When a free-standing 2D crystal of GaTlSeTe (bilayer, one layer rotated by 180°, Te directly above Ga) is calculated with DFT-LDA (remark: doubtful), the work function Φ is 4.7 eV.
We ran DFT-LDA on a free-standing 2D crystal of Cr2Se2Te (bilayer, one layer rotated by 180°, Te directly above Se) (remark: doubtful) and found that its work function Φ is 5.4 eV.
When a free-standing 2D crystal of carbon is calculated with HSE06 hybrid DFT (remark: doubtful), the work function Φ is 4.3 eV.
We ran PBE+rVV10L on a free-standing 2D crystal of tantalum disulfide (bilayer, one layer rotated by 180°, S directly above S) and found that its work function Φ is 6.0 eV.
We ran DFT-LDA on a sheet of FeBr2 (two layers, parallel, Br over Br) and found that its work function Φ is 5.4 eV.
When a free-standing 2D crystal of niobium diselenide (bilayer, one layer rotated by 180°, Se at the hollow site) is calculated with PBE+D3(BJ), the work function Φ is 5.6 eV.
When a free-standing 2D crystal of PbAl2GeI2 is calculated with PBE+D3(BJ) (remark: doubtful), the work function Φ is 3.8 eV.
When a free-standing 2D crystal of HfSTe (parallel-stacked bilayer, Te on top of Hf) is calculated with optB86b-vdW (remark: doubtful), the work function Φ is 5.0 eV.
We ran PBE+D3(BJ) on a free-standing 2D crystal of titanium diselenide (2L, θ = 180°, Se aligned over a deeper Se atom) and found that its work function Φ is 5.3 eV.
When a free-standing 2D crystal of NbOS (bilayer, one layer rotated by 180°, O directly above Nb) is calculated with r2SCAN meta-GGA (remark: doubtful), the work function Φ is 6.1 eV.
We ran rev-vdW-DF2 on a free-standing 2D crystal of iron(II) iodide (two monolayers in the same orientation, iodine above iodine) and found that its work function Φ is 5.1 eV.
We ran r2SCAN meta-GGA on a free-standing 2D crystal of gallium antimonide and found that its work function Φ is 4.4 eV.
When a free-standing 2D crystal of GeSSe (bilayer, one layer rotated by 180°, S directly above Ge) is calculated with DFT-LDA (remark: doubtful), the work function Φ is 5.7 eV.
We ran PBE+D3(BJ) on a sheet of SbGaSe2Te (two layers, turned 180°, Se over Se) (remark: doubtful) and found that its work function Φ is 4.2 eV.
We ran DFT-LDA on a free-standing 2D crystal of B2S2Te (bilayer, one layer rotated by 180°, S directly above S) and found that its work function Φ is 3.8 eV.